Simulation summary

## α-cristobalite SiO2(101) with 4.9 single silanols per nm², reaction Sn-O-H* + ZrCl4 → Sn-O-ZrCl3* + HCl (next cycle's ligand exchange; following O-H* + SnCl4 → O-SnCl3* + HCl and then O-SnCl3* + H2O → O-SnCl2(OH)* + HCl and then O-SnCl2(OH)* + H2O → O-SnCl(OH)2* + HCl and then O-SnCl(OH)2* + H2O → O-Sn(OH)3* + HCl; the grafted Sn is bonded to one O and one OH of the surface), 1.63 nm² cell
HSE06-D3(BJ)//r2SCAN+rVV10 results
remark: r2SCAN+rVV10 missed its lab check on barriers; a lower path may exist; the starting surface has a lower form
activation barrier (from the adsorbed state): 1.06 eV
transition-state energy (relative to the separated reactants): -0.79 eV
reverse barrier (from the adsorbed products): 0.02 eV
overall barrier (largest rise from any state to a later one, desorption included): 1.43 eV

## α-Al2O3(0001) hydroxylated to a bridging OH coverage of 15.3 nm⁻², etch step *Al + *OH + HF(g) + HF(g) → *Al-F + HF(g) + H2O(g) (HF turning OH into H2O, with a second HF as the proton's relay), simulation cell with a 1.37 nm² cross-section parallel to the surface
RPBE//r2SCAN+rVV10 results
remark: not checked against measurements; a barrierless path may exist; a higher saddle may lie on the way; a lower path may exist; a surface atom is also pulled from its site; the saddle covers only a later part of the step
activation barrier (from the adsorbed state): 1.80 eV
transition-state energy (relative to the separated reactants): 0.81 eV